DFT results

crystal & symmetry & observed & functional & result \\
\hline
triclinic Sr$_8$In$_3$ & No. 2 & - & DFT-r2SCAN & mass density 3.86 g/cm3; energy of cohesion 2.33 eV per atom \\
monoclinic Cu$_5$AlSi & No. 8 & - & DFT-r2SCAN & mass density 7.44 g/cm3; ΔE vs. competing phases 28 meV per atom; energy of cohesion 4.08 eV per atom; D(E$_F$) 0.22 per eV per atom \\
Lu3Se4 & R-3m & - & r2SCAN+rVV10 & mass density 7.95 g/cm3; energy of cohesion 5.45 eV per atom; D(E$_F$) 0.204 per eV per atom \\
trigonal W$_2$SiSe$_2$S$_4$ & No. 164 & - & optB86b-vdW & mass density 6.66 g/cm3; ΔE vs. competing phases 47 meV per atom \\
Li2HfPt2Ag & P4/mmm & - & DFT-PBEsol & mass density 12.37 g/cm3; ΔE vs. competing phases 23 meV per atom; D(E$_F$) 0.24 per eV per atom \\
trigonal Ba$_5$BiC$_6$H$_6$TeIF$_{10}$ & No. 143 & - & rev-vdW-DF2 & mass density 4.68 g/cm3 \\
orthorhombic Ac$_2$Cu$_2$O$_5$ & No. 55 & - & r2SCAN+U & mass density 9.14 g/cm3; ΔE vs. competing phases -8 meV per atom \\
Cs2TlCu3O3 & I-4 & - & r2SCAN+U & mass density 5.64 g/cm3; ΔE vs. competing phases 43 meV per atom \\
hexagonal K$_4$Cu$_6$O$_5$ & No. 190 & - & r2SCAN+U & mass density 4.03 g/cm3; ΔE vs. competing phases 15 meV per atom \\
orthorhombic Na$_2$CdBr$_4$ & No. 65 & - & r2SCAN+rVV10 & mass density 4.01 g/cm3; ΔE vs. competing phases 5 meV per atom; energy of cohesion 2.83 eV per atom \\
hexagonal K$_3$Ni$_2$SbO$_6$ & No. 182 & - & r2SCAN+U & mass density 4.90 g/cm3; ΔE vs. competing phases 9 meV per atom \\
tetragonal Na$_9$Sr(CN$_2$)$_5$(N$_3$) & No. 123 & - & DFT-r2SCAN & mass density 2.27 g/cm3; ΔE vs. competing phases 11 meV per atom; energy of cohesion 4.56 eV per atom \\
tetragonal ScHS & No. 109 & - & DFT-r2SCAN & mass density 3.46 g/cm3; ΔE vs. competing phases 17 meV per atom; energy of cohesion 4.66 eV per atom \\
rhombohedral BaY$_2$Be$_2$As$_4$ & No. 166 & - & r2SCAN+rVV10 & mass density 5.13 g/cm3; ΔE vs. competing phases 165 meV per atom; energy of cohesion 4.53 eV per atom \\
orthorhombic WSeS (tungsten sulfoselenide) & No. 58 & - & r2SCAN+D4 & mass density 8.35 g/cm3; ΔE vs. competing phases -1 meV per atom \\
orthorhombic Mg$_6$WO$_8$ & No. 65 & - & DFT-r2SCAN & mass density 5.00 g/cm3; ΔE vs. competing phases 78 meV per atom; energy of cohesion 5.47 eV per atom \\
NbO(PO4) & Cc & - & DFT-r2SCAN & mass density 3.76 g/cm3; ΔE vs. competing phases 11 meV per atom; energy of cohesion 6.11 eV per atom \\
hexagonal Hf$_2$Ta$_2$C$_2$AsP & No. 187 & - & DFT-PBEsol & mass density 12.41 g/cm3; ΔE vs. competing phases 4 meV per atom; D(E$_F$) 0.128 per eV per atom \\
rhombohedral In$_2$AsTe$_4$ & No. 166 & - & rVV10 & mass density 6.12 g/cm3; ΔE vs. competing phases 52 meV per atom; D(E$_F$) 0.34 per eV per atom \\
rhombohedral W$_3$N & No. 167 & - & DFT-r2SCAN & mass density 17.77 g/cm3; ΔE vs. competing phases 206 meV per atom; energy of cohesion 7.21 eV per atom; D(E$_F$) 0.53 per eV per atom \\
Ti3Po2O10 & Pbcn & - & DFT-r2SCAN & mass density 6.76 g/cm3; ΔE vs. competing phases 11 meV per atom; energy of cohesion 5.54 eV per atom \\
In18O19 & Imm2 & - & r2SCANh & mass density 5.96 g/cm3; ΔE vs. competing phases 42 meV per atom \\
tetragonal CaTiPd$_2$Bi$_2$ & No. 122 & - & DFT-r2SCAN & mass density 8.66 g/cm3; ΔE vs. competing phases -11 meV per atom; energy of cohesion 3.91 eV per atom \\
TbGaF4 & Cm & - & DFT-r2SCAN & mass density 5.01 g/cm3; ΔE vs. competing phases 205 meV per atom \\
monoclinic Ag$_5$NiCo$_3$MnO$_{10}$ & No. 5 & - & r2SCAN+U & mass density 7.31 g/cm3; ΔE vs. competing phases 8 meV per atom \\
Ba3PdSi & R3 & - & DFT-r2SCAN & mass density 4.75 g/cm3; energy of cohesion 3.41 eV per atom \\
rhombohedral Ga$_2$Ge$_2$SeS & No. 160 & - & r2SCAN+D4 & mass density 4.73 g/cm3; ΔE vs. competing phases 32 meV per atom \\
orthorhombic Sr$_3$PbO$_4$ & No. 42 & - & DFT-r2SCAN & mass density 6.35 g/cm3; ΔE vs. competing phases 10 meV per atom; energy of cohesion 4.97 eV per atom \\
monoclinic Cu$_2$SeS$_3$ & No. 4 & - & r2SCAN+rVV10 & mass density 5.02 g/cm3; ΔE vs. competing phases 22 meV per atom; energy of cohesion 3.55 eV per atom; D(E$_F$) 0.51 per eV per atom \\
trigonal ZnSc$_2$Mo$_3$N$_6$ & No. 156 & - & r2SCAN+rVV10 & mass density 6.98 g/cm3; ΔE vs. competing phases 124 meV per atom; energy of cohesion 5.75 eV per atom; D(E$_F$) 0.54 per eV per atom \\
monoclinic SiTeSe & No. 14 & - & optB86b-vdW & mass density 4.30 g/cm3; ΔE vs. competing phases 22 meV per atom \\
hexagonal BeSe (beryllium selenide) & No. 194 & BeSe (F-43m): cohesive energy = 725 kJ/mol, or 3.76 eV per atom (heats of formation); BeSe (sphalerite, F-43m): density = 4.315 g/cm³ & DFT-r2SCAN & mass density 4.92 g/cm3; ΔE vs. competing phases 565 meV per atom; energy of cohesion 3.54 eV per atom \\